Within rev-vdW-DF2, the band of the antisymmetric W-C stretch of C bonded to O and W (one mode per cell) at the reacting site after the step W(CO)6 → W(CO)5* + CO* on Ru(0001) (clean) (1.0 nm² supercell) (remark: the product may have lower forms) is found to have an avg. bond length (stretching bonds) of 2.042 Å.

Within r²SCAN, an extra Ru atom in amorphous As2Se3 (charge +3, Fermi level at mid-gap, mean over cells' lowest sites) (remark: not checked against measurements; a learned potential made the glass; charge or spin leaves the guest in some cells; the guest binds to a flaw of the glass in some cells) is found to have a heat of solution relative to bulk Ru of 1.84 eV and a solution energy relative to a free ruthenium atom of -4.44 eV.